transition-state theory on r2SCAN+rVV10 (no better than guessing on published processes) gives the initial uptake of bis(ethylcyclopentadienyl)ruthenium after the inhibitor hexanethiol (100 Pa; a layer with a one-molecule gap in each cell wherever it stays) on Cu(111) (bare) versus SiOCH, represented by methylated amorphous SiO<sub>2</sub> with 2.8 Si–CH<sub>3</sub> and 1.4 OH per nm² (P<sub>prec</sub> = 10 Pa) (remark: this method missed its lab check on sticking probabilities; first steps on ideal surfaces, not a film's selectivity; one patch of a glass that a learned potential made; the limits are for a further step that takes 1 s or no time; the slab may have a lower form; this approach missed its lab check on selectivity; uptake on Cu(111) is rough; uptake on SiOCH may be too high) a lower limit of log10 of the uptake rate on Cu(111) over that on SiOCH (150 °C) of -10.2 and a upper limit of log10 of the uptake rate on Cu(111) over that on SiOCH (150 °C) of -6.3.